Computed values

Crystal & Case & Method & Remark & Theoretical mean energy of the Ti d level in the gap (above the valence band edge) [eV] & Theoretical bottom of the Ti d level in the gap (above the valence band edge) [eV] & Theoretical top of the Ti d level in the gap (above the valence band edge) [eV] & Filling of the Ti d level in the gap [%] & Share on Ti of the Ti d level in the gap [%] \\
\hline
zinc-blende SiC (3C, F-43m) with 6.25% Ti substitution on the C sublattice (3.0×10²¹ dopants/cm³) & neutral dopants in a periodic supercell, lattice constants fixed at the undoped r2SCAN values, 3m site symmetry, without SOC & TASK on r2SCAN geometries & not checked against measurements; the valence band edge is ill-defined & 1.38 & 0.850 & 2.15 & 100 & 46 \\